First-principles data

r2SCAN meta-GGA predicts that cubic CaO in Fm3̄m ([111] tensile deformation with full transverse and shear relaxation) (remark: past the first instability in r2SCAN) has a ΔV/V_0 at 50% tensile strain of 61.0 %.
r2SCAN meta-GGA predicts that S substituting for Ti at the coincidence interface of C54 TiSi2(001) with N-terminated wurtzite AlN(000-1) (one solute atom per 0.79 nm², matched at 4:9 surface cells, rotated by 0.1°, AlN strained by 2.5% and 1.9%, with a the shortest axis and c the longest) (remark: this method missed its lab check; an idealized interface, with no sites tried inside the AlN; may depend strongly on the coverage; the conductor would break within itself first; the fracture surfaces are metastable) has a Rice-Wang change in work of separation per solute atom, solute on the TiSi₂ fracture surface (negative if embrittling) of -3.07 eV and a change in Griffith work of interfacial separation due to the solute, per unit area, solute on the TiSi₂ free surface after cleavage of -0.63 J/m2.
r2SCAN+rVV10 gives hydroxylated monoclinic ZrO₂(1̄11) with 4.5×10¹⁴ bridging OH/cm², after adsorbing 3.0×10¹⁴ HCl/cm² (simulation cell with a 1.33 nm² cross-section parallel to the surface) (remark: a rebuilt layer, which a real surface needn't reach; from a provisional projection) an avg. ICOHP (Zr–O back bonds, intact), before modification, surface Zr binding 1 added Cl of -4.06 eV and an average Zr-O back-bond ICOHP after surface modification (unbroken bonds, surface Zr with 1 added Cl) of -4.08 eV.
HSE06 on r2SCAN geometries gives an added Ir atom in a-AlN (E_F − E_VBM = E_g/2) (remark: not checked against measurements; a learned potential made the glass) an energetically favoured charge state of 0.00 e.
LAK on r2SCAN geometries gives a metal with a share of the trapped electrons at an O vacancy (charge 0) in a-In–Ga–Zn–O with cation ratio In:Ga:Zn = 10:1:1 (remark: such values missed their lab check, which had only other elements; a learned potential made the glass; some sites may ionize in a larger cell; some sites include a lasting rearrangement of the glass) an unsigned ¹¹⁵In QCC (C_Q), avg. of 42 In sites of 201 MHz, a smallest absolute ¹¹⁵In quadrupole coupling constant C_Q among 42 sites where the atom is In of 60 MHz, a largest absolute ¹¹⁵In quadrupole coupling constant C_Q among 42 sites where the atom is In of 362 MHz, a 1σ spread in the magnitude of C_Q(¹¹⁵In) across 42 In sites of 79 MHz, a mean absolute nuclear quadrupole coupling constant C_Q of indium-115 across the 7 sites with 3 bonded oxygen neighbours of 282 MHz and a mean absolute nuclear quadrupole coupling constant C_Q of indium-115 across the 24 sites with 4 bonded oxygen neighbours of 191 MHz.
DD-RSH-CAM + a hydrogenic model with r2SCAN's band mass predicts that Cu at an interstitial site in alpha-SnO in P4/nmm (remark: an unsure finite-size correction; a lower state may be missing; less sure for a partly filled d or f shell; the host's gap may be too wide; this method missed its lab check) has a charge-state transition level (+1/0) referenced to the VBM of 0.55 eV.
rev-vdW-DF2 gives the band of the antisymmetric C-H stretch of CH2 bonded to C and Ga (mixed with the antisymmetric C-H stretch of CH3 bonded to C; one mode per cell) at the reacting site after the step O-H* + GaEt3 → O-GaEt2* + C2H6 on hydroxylated (1̄11)-oriented monoclinic HfO₂ surface with 2.3 × 10¹⁴ terminal and 2.3 × 10¹⁴ bridging OH per cm² (cell covering 1.3 square nanometres) (remark: such values missed their lab check in r2SCAN+rVV10; the product may have lower forms) an ω_harm of 2963 1/cm.
r2SCAN on HSE06 geometries gives Co on Al's site in wurtzite AlN in P63mc (charge -1, spin 3/2, about C3v symmetry, nucleus: N with 4 Al at 1.89 to 1.90 Å, 3.09 Å from the atom with the most spin) a ¹⁴N NQCC of -0.02 MHz and a Voronoi atomic spin population ρ of 0.010 electrons.
rev-vdW-DF2 with HSE06 band edges gives Si-site Er in hafnon (HfSiO₄) (chemical potentials referenced to the elemental phases) (remark: not converged with the cell's size; the guest's 4f shell is frozen; not checked against measurements) a ΔH_f (E_F = E_VBM + E_g/2) of 3.08 eV and a most stable charge state with the Fermi level at midgap of -1 e.
PBEsol on HSE06 geometries predicts that Ti on Ga's site with added H (charge +2; 2.7 Å into the amorphous InGa3Zn2O8 from the interface; nearest its centre are O at 1.1 Å, H at 1.4 Å and Ti at 1.4 Å) in a stack of all-amorphous HfO₂-on-InGa₃Zn₂O₈ stack (remark: atoms' shifts narrowly missed their lab check; one small model of the interface; includes a wider rearrangement of the stack) has an initial-state Ga 2p BE shift due to the defect for the atom with the lower of 2 distinct values 2.8 Å from its center of -0.01 eV, an initial-state contribution to the defect-induced Ga 2p binding-energy shift ΔE_B of an individual atom 2.8 Å from the defect center (algebraically higher of 2 distinct shifts at that distance) of 0.26 eV, an initial-state O 1s BE shift due to the defect for the atom with the lower of 2 distinct values 2.8 Å from its center of -0.01 eV, an initial-state contribution to the defect-induced O 1s binding-energy shift ΔE_B of an individual atom 2.8 Å from the defect center (algebraically higher of 2 distinct shifts at that distance) of 0.25 eV, a change in initial-state Hf 4f binding energy caused by the defect at one atom 2.8 Å from its centre of 0.26 eV and a change in initial-state O 1s binding energy caused by the defect at one atom 3.1 Å from its centre of -0.21 eV.
LAK ΔSCF on r2SCAN geometries gives an O atom (neighbours Zn at 1.90 Å (which has 4 O), In at 2.15 Å (5 O), Zn at 2.17 Å (4 O), In at 2.20 Å (5 O); 2.13 Å from the defect) at an O vacancy holding one H (charge +1; as H on metal; the missing O was bonded to 2 In and 2 Zn; nearest metals Zn at 1.5 Å, In at 2.2 Å, In at 2.3 Å, Zn at 2.3 Å and Zn at 3.4 Å) in a-In–Ga–Zn–O with cation ratio In:Ga:Zn = 3:1:1 (remark: not checked against measurements; a learned potential made the glass; without the cell's charged background, about 0.2 eV higher per unit of positive charge) an O 1s core-level binding energy shift relative to the O average in the defect-free film of -0.71 eV.
r2SCAN+rVV10 on rev-vdW-DF2 geometries predicts that an ordered monolayer of the phosphonic acid C10H6F17O3P (R-PO(OH)2 → RPO3* + H2, R = 1H,1H,2H,2H-perfluorodecyl) on clean Au(111) single-crystal surface (1-molecule cell, 3.43 molecules/nm²) (remark: not checked against measurements; without the herringbone reconstruction) has a reaction energy per molecule relative to the uncoated surface and gas-phase molecules (negative = favorable) of 0.29 eV and a work function of the surface without the monolayer of 5.28 eV.